Crystal, Space group, System, Theory, Remark, Migration barrier for 3D diffusion without ZPE correction [eV], ZPE-corrected 3D migration barrier (ZPE from r2SCAN) [eV]
W (tungsten), Pm-3n, diffusion of interstitial O, RPBE on rescaled r2SCAN geometries, the same calculation in r2SCAN missed its lab check on diffusivities, 1.10, 1.08